Simulation summary

[r2SCAN] Pca2₁ HfO2 with 6.25% Ti on the cation sites, (001) layer strained biaxially by +2%, random alloy modelled by a single Hf30Ti2O64 SQS, no domain walls, long axis as 1 and polarization direction as 3, fluorite taken as the nonpolar reference (remark: not checked against measurements): piezoelectric coefficient e33 = -2.28 C/m², piezoelectric coefficient e31 = -4.40 C/m², piezoelectric coefficient e32 = -2.27 C/m², piezoelectric coefficient e15 = -0.91 C/m², piezoelectric coefficient e24 = 0.37 C/m²
[r²SCAN+rVV10] wurtzite GaN alloyed with Mg and Zr at 16.7% and 16.7% of the cation sites, respectively, fully relaxed, single Ga32Mg8Zr8N48 SQS: mean basal-plane Born effective charge of Ga (⊥ c) = 2.70 e, mean c-axis Born effective charge of Ga = 2.80 e, mean basal-plane Born effective charge of Mg (⊥ c) = 1.88 e, mean c-axis Born effective charge of Mg = 2.04 e, mean basal-plane Born effective charge of Zr (⊥ c) = 3.85 e, mean c-axis Born effective charge of Zr = 4.26 e
[transition-state theory on optB88-vdW//r²SCAN+rVV10] amorphous WO3 with 4.1 × 10¹⁴ OH/cm² (model of W native oxide), reaction OH* + Hacac → acac* + H2O (Hacac = acetylacetone (enol)), lateral cell area 1.46 nm², under 10 Pa of gas (remark: r2SCAN+rVV10 missed its lab check on sticking probabilities; one patch of a glass that a learned potential made; other bonds change too; with estimated vibrations): log10(k_rev/s⁻¹) at 250 °C = 10.1
[DD-PBE0 on HSE06 geometries] α-Al2O3 (space group R-3c), Ge–vacancy complex (GeAl–VAl), charge +1, spin 3/2, about C3 symmetry, nucleus: Al with 6 O at 1.82 to 2.00 Å, 1.93 Å from the atom with the most spin, mean of 3 alike (remark: a state with opposed spins is lower; the ground state is unsure): quadrupole coupling constant C_Q(²⁷Al) = 3.52 MHz, net unpaired spin inside the atomic Voronoi polyhedron = -0.007 electrons